{"compound": "In₂Al", "space_group": "#15", "system": "(001) face, 6.7 Å thin film", "method": "MGGAC", "near-Fermi-level density of states (DOS, window half-width ≈ 0.2 eV) [states/eV per atom]": 0.350}
{"compound": "LaRhAsF", "space_group": "#129", "system": "(100) face, 12.0 Å thin film", "method": "AM05", "near-Fermi-level density of states (DOS, window half-width ≈ 0.2 eV) [states/eV per atom]": 0.359}